C12H9BrO [Cc] by r²SCAN+rVV10 → absolute value of the nuclear quadrupole coupling constant of bromine 552 MHz, highest Br NQR frequency 276 MHz
trigonal BaNi(PO4)2 [P-3, trigonal] by r²SCAN+U → absolute value of the nuclear quadrupole coupling constant of nickel 4.90 MHz, highest Ni NQR frequency 2.45 MHz, main component Vzz of the EFG tensor at P -1.35 ×10²¹ V/m², η of the EFG at P 0.00